First-principles data

Crystal  Space group  Case  Method  Remark  Surface energy [J/m2]
AlGaSb2 (100) surface  Pmn21, orthorhombic  8.7-Å-thick slab  LAK  doubtful: it includes the strain energy of another functional's geometry  0.54